Calculated properties

trigonal Ga₃InSe₄ (P3m1) by PET-OMAD-S+D3(BJ) (machine-learned potential) → volume 23.9 Å³/atom
W3Re (P2/m), -1% biaxial strain in the (001) plane by PET-MAD-S 1.6 (machine-learned potential) → volume 15.4 Å³/atom